According to HSEsol, Mg11Cd6Zn12SnSe30 (space group P1) has a computed band gap of 1.35 eV.

At the r²SCAN+rVV10 level, Cs3Sc3Te2Se4 (space group P-3m1) shows a computed band gap of 0.44 eV.